GW (G₀W₀@LDA) predicts that Mg2Br3I in P3m1 (at 1 GPa) has a computed band gap of 4.74 eV.
GW (G₀W₀@PBEsol) predicts that orthorhombic rubidium gold selenide RbAuSe in Cmcm ((100) plane strained biaxially by +0.8%) has a computed band gap of 2.84 eV.